DFT results

When SiCl3OC(CH3)(CHC(CH3)(O))(a) → SiCl2OC(CH3)(CHC(CH3)(O))(a) + Cl(a) over ScSi(010) (Sc/Si-terminated, axes c < a < b) is calculated with RPBE//rev-vdW-DF2 (remark: not checked against measurements; a lower, chelated state may have been missed), the ΔE_r (each adsorbed species calculated separately) is -2.28 eV. When the surface step Mo(CH2CHCHCH2)3* + O* → Mo(CH2CHCHCH2)2* + CH2CHCH(CH2)O* on the (110) face of molybdenum is calculated with RPBE//rev-vdW-DF2 (remark: this method puts whole depositions too far uphill), the ΔE_r (each adsorbed species calculated separately) is 1.38 eV. When the reaction O2* → 2 O* on Rh(111) precovered with 1.9 (MeCp) per nm² (1.57 nm² cell) is calculated with RPBE//rev-vdW-DF2 (remark: not checked against measurements), the ΔE_r (each adsorbed species calculated separately) is -2.55 eV. When the reaction SiH2Cl* → SiH2* + Cl* (decomposition of an adsorbed fragment; the group's Cl moves to a surface Si atom that is three or more bonds from its site, and its Si atom bonds to a surface Si atom that is two bonds from its site) at the two atoms of one dimer (Si-SiH2Cl and Ge-Cl) on Si(001) 2×1 surface without co-adsorbates (periodic surface cell, 2.36 nm²) is calculated with rev-vdW-DF2//r²SCAN+rVV10 (remark: not checked against measurements; a state with two lone dangling bonds may have a lower, spin-polarized form; the reference surface relaxed to a lower form), the ΔE_rxn is -0.26 eV. We ran RPBE//rev-vdW-DF2 on the surface step CH2C(O)CHC(CH2)O* + O* → CH2C(O)CHC(CH)O* + OH* on the (111) face of platinum (remark: not checked against measurements) and found that its ΔE_r (each adsorbed species calculated separately) is -0.12 eV. When the elementary step CH2C(CH2)N* → CH2CN* + CH2* over the Ni/Si termination of NiSi(111) after deposition of 2.6 Ni atoms per nm² (cell cross-section 1.16 nm^2) is calculated with RPBE//rev-vdW-DF2 (remark: not checked against measurements), the ΔE_r (each adsorbed species calculated separately) is 0.24 eV. When the reaction SiCH3* → CH3* + Si* on Ni-terminated δ-Ni2Si(100) (axes b < a < c) precovered with 13.4 Si per nm² (cell cross-section 1.05 nm^2) is calculated with rev-vdW-DF2 (remark: not checked against measurements; the surface itself rearranges), the ΔE_r (each adsorbed species calculated separately) is -0.49 eV. We ran optB88-vdW//rev-vdW-DF2 on WCl6* + Si* → WCl5* + SiCl* on Si-terminated tetragonal WSi2(112) with a Si precoverage of 14.5 per nm² (cell cross-section 1.24 nm^2) (remark: this method puts whole depositions too far uphill; the layer rearranges into a lower form than its reference; an adsorbed state may be short-lived; the surface itself rearranges; the search may have missed a lower arrangement of the layer) and found that its ΔE_r (each adsorbed species calculated separately) is -1.40 eV. When the decomposition of chemisorbed or physisorbed SiH3CH3 to surface-bound SiH2CH3 and H on Si/Ti-terminated Ti5Si3(0001) is calculated with rev-vdW-DF2 (remark: not checked against measurements; the program warned about an electronic state), the ΔE_r (each adsorbed species calculated separately) is -1.05 eV. When the etch step (*Ge)GeF3 + HCl(g) → *GeH + GeClF3(g) (HCl breaking the last Ge-Ge back bond; once the site has reacted with 2 F2) on Ge(111) terminated with one F per outermost Ge atom (1.25 nm^2 surface supercell) is calculated with r²SCAN+rVV10 (remark: not checked against measurements; an adsorbed atom starts beneath the surface; other bonds change too), the ΔE (separated reactants → separated products) is 0.97 eV and the reaction energy from the separated reactants to the adsorbed products, before desorption is 0.37 eV. When CNH2(a) → NH2(a) + C(a), RuAl(110), Al/Ru termination is calculated with RPBE//rev-vdW-DF2 (remark: not checked against measurements), the ΔE_r (each adsorbed species calculated separately) is 0.19 eV. We ran r²SCAN+rVV10 on the reaction O-H* + O-Cu(acac)* → (O)2Cu* + Hacac (later ligand exchange; following O-H* + Cu(acac)2 → O-Cu(acac)* + Hacac; the grafted Cu is bonded to one O and one OH of the surface) on amorphous SiO2 with an areal OH density of 4.1 groups/nm² (periodic surface cell, 1.45 nm²) (remark: not checked against measurements; may be largely strain; one patch of a glass that a learned potential made) and found that its reaction energy ΔE_r to the isolated products is 1.95 eV, its reaction energy to the adsorbed products, before desorption is 0.80 eV and its desorption energy of the volatile product is 1.15 eV. We ran r²SCAN+rVV10 on the reaction O-H* + O-Ti(OH)3* → (O)2Ti(OH)2* + H2O (condensation; following O-H* + TiCl4 → O-TiCl3* + HCl and then O-TiCl3* + H2O → O-TiCl2(OH)* + HCl and then O-TiCl2(OH)* + H2O → O-TiCl(OH)2* + HCl and then O-TiCl(OH)2* + H2O → O-Ti(OH)3* + HCl; the grafted Ti is bonded to two O of the surface) on hydroxylated anatase TiO2(001) surface with a terminal OH density of 4.7 nm⁻² (periodic surface cell, 1.28 nm²) (remark: not checked against measurements) and found that its reaction energy ΔE_r to the isolated products is 1.94 eV, its energy of reaction to the separated products, best of the sites examined is 0.65 eV, its reaction energy to the adsorbed products, before desorption is 0.33 eV and its desorption energy of the volatile product is 1.61 eV. We ran r²SCAN+rVV10//rev-vdW-DF2 on the reaction Al(N(CH3)2)(MeCp)* → Al(MeCp)* + N(CH3)2* on Al-terminated D023-ZrAl3(110) (remark: this method puts whole depositions too far uphill) and found that its ΔE_r (each adsorbed species calculated separately) is -0.18 eV. When the bond-breaking step N2O* → NO* + nitrogen adatom on ruthenium (0001) with a preadsorbed CH2CHCH2 density of 2.9 nm⁻² (cell cross-section 1.02 nm^2) is calculated with rev-vdW-DF2 (remark: not checked against measurements), the ΔE_r (each adsorbed species calculated separately) is -2.05 eV. When the reaction Sc-O + HF → Sc-F + H-O of one molecule with one Sc-O bond in a-Sc2O3 (one 2.06 Å bond, chosen for its low-lying saddle point, between the attacked Sc (bonded to 6 O) and the leaving O (bonded to 4 Sc, at 98°, 103° and 145° to the bond)) is calculated with r²SCAN+rVV10 (remark: this method missed its lab check on reaction energies; a learned potential made the glass; other bonds change too; the search is unsure in glasses with a metal; the molecule falls apart with no barrier; the attacked bond doesn't fully break), the reaction energy ΔE referenced to the isolated molecule and the bare glass, negative if favorable is -1.80 eV.